Computed values

calcium ferrite-type SrIn2O4, biaxial ε_∥ = -1%, (010) plane by PET-MAD-S 1.6+D3(BJ) (machine-learned potential) => total energy per atom referenced to zero strain 2.198 meV/atom, average of the two in-plane principal stresses (tension taken as positive) -2.694 GPa
Hf2CdC [R-3m, rhombohedral] by PET-OMat-S (machine-learned potential) => elastic stiffness constant C44 50.17 GPa, Poisson's ratio (Voigt–Reuss–Hill average) 0.250, longitudinal sound velocity v_l (polycrystalline) 4.322 km s⁻¹, isotropic aggregate V_S 2.496 km s⁻¹, θ_D from the mean sound velocity 316.8 K
BeCu2SnTe4 [I-4, tetragonal] by r2SCAN => V/N 27.1 Å3/atom
Ba4AgAs [P2/m, monoclinic] by rVV10 => density of states within about 0.2 eV of the Fermi energy 1.045 states/eV per atom